Computed values

compound  space group  theory  result
AuIn2Zr  P4/mmm, No. 123  r²SCAN  nearest neighbours (Au–In) 3.06 Å; nearest neighbours (Zr–In) 3.06 Å
Ag7Cu2  I4/mmm, No. 139  r²SCAN  reflectance (450 nm) 72 %; reflectance (550 nm) 88 %; reflectance (633 nm) 93 %; reflectance (650 nm) 94 %
Li2O7P2V  P-1, No. 2  HSE  theoretical band gap 4.3 eV
AlScSi  Cmcm, No. 63  r²SCAN  unscreened plasma energy of free electrons 4.18 eV; least unscreened plasma energy over polarisations 3.18 eV; lowest plasmon 16.17 eV; sunlight absorbed by an opaque piece 44 %; daylight through a 10 nm film 19 %; width of hyperbolic range 0.00 eV
Ba6SSe3Te2  C2/m, No. 12  r2SCAN + spin-orbit coupling  valence spin splitting 0.00 meV; valence spin splitting coefficient α 0.00 eV Å; conduction spin splitting 0.00 meV; conduction spin splitting coefficient α 0.00 eV Å
NaP2Se6V  C2, No. 5  r2SCAN+rVV10  electron mass within layers 2.7 m_e; electron density of states mass 1.7 m_e; effective density of conduction states at 300 K 5.6e+19 per cm³; distance to the next conduction band of its spin 0.80 eV; distance to the conduction bottom of the other spin 1.04 eV; hole mass 2.7 m_e
HfLiS4Sn  Imma, No. 74  r²SCAN  field gradient's asymmetry (Sn) 0.73
Ag6Cl12Ni  R-3, No. 148  r2SCAN+U+rVV10  resistivity times mean free path along worst axis 183 ×10⁻¹⁶ Ω m²; spin polarisation of current 7 %